r²SCAN run on C8Ge4SiSn3 (space group #42) finished: harmonic average of the effective mass of holes over crystal directions = 0.358 m_0, ΔH_mix relative to SiGeC2 (P-4m2) and SnGeC2 (P-4m2) = 7.233 meV/atom
HSE06 run on Cd3SSeTe (space group Cc), Br substituting for Te, 1 in 6 (remark: doubtful: it includes the strain energy of another functional's geometry) finished: substitution energy = 0.6 eV